Simulation summary

## beta-Si3N4 in P63/m, B on Si's site next to interstitial H, net spin 0 μB at charge 0 and 1 μB at charge -1, in a metastable form at charge 0
HISS results
remark: a lower electronic state was found; one charge is never the lowest (negative U); one vibration describes it poorly; from an extrapolated curve; such values missed their lab check
Huang–Rhys factor in charge state -1, starting from the geometry of charge state 0: 37

## α-quartz SiO2 in P3221, Sb on Si's site, net spin 0 μB at charge +1 and 1 μB at charge 0
DFT (r2SCAN) results
remark: one vibration describes it poorly; such values missed their lab check
Huang–Rhys factor in charge state +1, starting from the geometry of charge state 0: 74
effective harmonic phonon energy of the q = +1 potential energy curve in the +1/0 configuration coordinate diagram: 22 meV
Huang–Rhys factor in charge state 0, starting from the geometry of charge state +1: 52
effective harmonic phonon energy of the q = 0 potential energy curve in the +1/0 configuration coordinate diagram: 27 meV
emission FWHM at 0 K for electron capture in charge state +1: 0.49 eV
0 K emission peak width (FWHM) for capture of a VBM hole by the 0 charge state: 0.60 eV